Calculated properties

* monoclinic Ga2O3, Au at the Ga position (Au_Ga), Ga site with 6 O ligands, mean bond length 2.00 Å, net spin moment 1 μB when the charge is +1 and 0 μB when it is 0: HISS (remark: such values missed their lab check) free-to-bound emission linewidth at 0 K (electron capture in charge state +1) 0.62 eV
* association complex formed by Ir(CH3)F5 and Al(CH3)3 in the gas phase before they exchange ligands to yield Ir(CH3)2F4 and Al(CH3)2F, spin multiplicity 4: PW6B95-D3(BJ)//ωB97X-D3(BJ) (remark: not checked against measurements; strong spin-orbit coupling is left out) enthalpy relative to the separated reactants at 298 K -269.9 kJ/mol
* RuTi intermetallic (No. 221), Nb solute, rich limits from the elemental reference phases or the onset of spontaneous vacancy formation, neglecting secondary compound phases: r2SCAN (remark: this method missed its lab check) activation energy for Ti-vacancy-mediated diffusion at equilibrium under Ru-rich conditions, referenced to the most stable site 4.99 eV, Q (V_Ti mechanism, equilibrium, Ti-rich, from the most stable site) 7.48 eV
* Mo (No. 229), large two-dimensional adatom island on the (110) face, reconstruction neglected, 2D equilibrium crystal shape at 0 K from ledges along [1-10], [1-11] and [001]: RPBE on rescaled PBEsol geometries (remark: the same calculation in r2SCAN+rVV10 missed its lab check) island width ratio w_max/w_min 1.36, island perimeter fraction of [1-10]-oriented steps 10 %, island perimeter fraction of [1-11]-oriented steps 75 %, island perimeter fraction of [001]-oriented steps 15 %
* Ni growth on Ni(111) by thermal ALD with Ni(iPr-dad)2, O2 and NH3 pulses, in that order, doses: 10 Pa for 2 s then 100 Pa for 10 s then 100 Pa for 10 s, with 5 s purges, iPr-dad: 1,4-diisopropyl-1,4-diazabutadiene: a mean-field microkinetic model on r2SCAN+rVV10//rev-vdW-DF2 (worse than guessing on published processes) (remark: this model missed its lab check; the model has no sink for the precursor's carbon, so any that stays limits growth; saturation is unsure, as dense layers rebuild the surface) onset temperature of the ALD window in a scan from 50 to 400 °C 250 °C
* α-SnO (P4/nmm), interstitial Au: DD-RSH-CAM + a hydrogenic model with r2SCAN's band mass (remark: an unsure finite-size correction; a lower state may be missing; spin-orbit coupling matters here, and is left out; less sure for a partly filled d or f shell; the host's gap may be too wide; this method missed its lab check) (+1/0) CTL above the VBM 0.55 eV
* InGaZnO4 in a low-density amorphous state at 5.24 g/cm³, Zn atom (with a share of the trapped electrons; neighbours O at 1.94, 1.97 and 2.12 Å; nearest metal Ga at 2.47 Å; 1.73 Å from the defect) at an O vacancy holding one H (charge -1; as H on metal; the missing O was bonded to 1 In, 1 Ga and 1 Zn; nearest metals Ga at 1.5 Å, Zn at 1.7 Å, In at 2.3 Å, Zn at 3.0 Å and Zn at 3.3 Å): LAK ΔSCF on r2SCAN geometries (remark: not checked against measurements; a learned potential made the glass; it may ionize in a larger cell; metals trap two of the electrons, and in HSE06 such forms are almost never as stable as charge +1; without the cell's charged background, about 0.2 eV higher per unit of positive charge) Zn 2p core-level binding energy shift relative to the Zn average in the defect-free film -0.60 eV
* Si–O bond breaking by H2O in aqueous solution for Si(C6H5)(OH)2–OSiH3, a cluster model of a low-k dielectric film or silane monolayer, associative pathway in pure water, 3 extra explicit H2O: LC-ωPBE-D3(BJ)/SMD//B3LYP-D4 (remark: this method missed its lab check; in ωB97M-V/SMD it lies below a neighboring minimum, so is no barrier from that side) ΔG(TS3, Si–O cleavage + H transfer) vs. separated reactants at 25 °C 77.7 kJ/mol
* gas-phase reaction Mo(Me-amd)3 + NH3 → Mo(NH2)(Me-amd)2 + HMe-amd, Me-amd: N,N'-dimethylacetamidinato: PBE0-D3(BJ) (remark: not checked against measurements; a ground state's spin is unsure) molar reaction entropy Δ_rS_m at 298 K and 1 bar 46 J/(mol K)
* SiO2-on-silicon system with (110) substrate orientation, O atom (bonded to 1 P at 1.61 Å and 1 Si at 1.63 Å with an angle of 153°; bonded to the added P; 1.8 Å into the amorphous SiO2 from the interface) at a Si dangling bond (backed by two O and one Si) with P in place of the Si (charge 0; 1.5 Å into the amorphous SiO2 from the interface) in a stack: HSE06 ΔSCF (remark: atoms' shifts narrowly missed their lab check; one small model of the interface) O 1s BE shift vs. the same atom without the defect 0.12 eV
* a-InZnO (In:Zn = 1:2), Zn atom (bonded to 4 O; 3.15 Å from the defect) at an O vacancy with one H 2.5 Å away (charge -1; as H on metal; the missing O was bonded to 1 In and 3 Zn; the metals nearest to the vacant site are In at 1.6 Å, Zn at 1.8 Å, Zn at 1.8 Å, Zn at 2.1 Å and In at 3.4 Å): r2SCAN (remark: such values missed their lab check; a learned potential made the glass; it may ionize in a larger cell; metals trap two of the electrons, and in HSE06 such forms are almost never as stable as charge +1) ⁶⁷Zn C_Q 16.1 MHz, asymmetry parameter of the nuclear quadrupole interaction 0.33
* a-InGaO (In:Ga = 1:5), O atom (bonded to 3 Ga at 1.82 to 1.97 Å), defect-free, melt-quenched sample 4: HSE06 on r2SCAN geometries (remark: such values missed their lab check; a learned potential made the glass) ¹⁷O quadrupole coupling constant (C_Q) 4.85 MHz
* wet-etch step in which water cleaves the Zr-O bond of Zr(OSiH3)2(OH)-OSiH3 (cluster model of Zr silicate), 3 extra explicit H2O, pure water, hydrolysis reaction: r2SCAN-D4/SMD//B3LYP-D4 (remark: this method missed its lab check; the change with temperature is unreliable; the metal has fewer neighbors than in many solids, so may react far more easily than its film; the metal may hold too few waters; ωB97M-V's barriers on metals are below measured ones; forms with a further bridge, which can be much lower, were left out) lg(k/s⁻¹) per bond from Eyring theory in pure H2O at 80 °C 5.5, lg(k/s⁻¹) per bond from Eyring theory in pure H2O at 160 °C 6.8
* clean Si(100) surface with the p(2×2) buckled-dimer reconstruction, one impact of a neutral 25 eV C atom, normal incidence, impact parameter 1.79 Å to a topmost Si and 0.84 Å to a second Si 1.4 Å below the top, T = 0 K: r2SCAN molecular dynamics (remark: one trajectory, not a mean) largest depth attained by C along the inward normal from the uppermost host atom (negative above it) 3.71 angstrom, minimum projectile–Si separation during the impact 1.21 angstrom, max. recoil energy (target Si atoms) 9.96 eV
* gas-phase silylation reaction Co(CH2CHCH2)(CO)3 + Si2Cl6 → Co(SiCl3)(CO)3 + SiCl3CH2CHCH2: ωB97X-D3(BJ) (remark: an atom bridges the metal and another atom in the product) reaction entropy change ΔS at 298 K and a pressure of 1 bar 29.1 J/(mol K), reaction zero-point energy change ΔE_ZPE -2.1 kJ/mol
* hydroxylated monoclinic ZrO2(001), with 7.5 bridging OH per nm², those unreacted O-H bonds that were held in place (2 per cell) around the step O-H* + MoO2Cl2 → O-MoO2Cl* + HCl, 1.1 nm² cell: finite-field PBEsol (remark: not checked against measurements; each bond is taken as a local mode) total infrared stretching intensity before the reaction step, polarised perpendicular to the surface 11 km/mol